Computed values

We ran DFT (PBEsol) on BaGeO<sub>3</sub> [P6<sub>3</sub>/mmc, No. 194] and found that its mean electron effective mass is 0.35 m_e.
When the (010) surface of Hf2CN [Pmmn] (9.2 Å film) is calculated with PW91 (remark: doubtful: it includes the strain energy of another functional's geometry), the surface energy is 1.54 J/m2.
We ran PET-OMat-S (machine-learned potential) on the (100) surface of Cd2SSe [P4/nmm] (4.0 Å film) and found that its surface energy is 0.29 J/m2.
We ran PET-MAD-S 1.6 (machine-learned potential) on Sn2Ge2AsS2Cl [Pm] (remark: doubtful: it includes the strain energy of another functional's geometry) and found that its energy of mixing from Sn4AsS2Cl and Ge4AsS2Cl in the Pm structure is -0.449 meV/atom.
We ran DFT-LDA on the (110) face of Mo<sub>2</sub>Ta [Fmmm, No. 69] (6.6 Å film) (remark: doubtful: it includes the strain energy of another functional's geometry) and found that its surface energy is 3.52 J/m2.
We ran rSCAN on the (010) face of lautite (CuAsS) (7.5 Å film) and found that its work function is 5.25 eV.
We ran DFT (PBEsol) on the (100) face of NbCrO<sub>4</sub> [I-4m2, No. 119] (3.9 Å film) and found that its ionization energy is 5.06 eV.
When the (001) face of Al<sub>2</sub>Cu<sub>2</sub>Pt [C2/m, No. 12] (13.4 Å film) is calculated with DFT (PBE), the mean distance to the nearest neighbour is 2.511 Å, the distance between the film's outermost nuclei is 11.82 Å and the shortest distance between two atoms is 2.467 Å.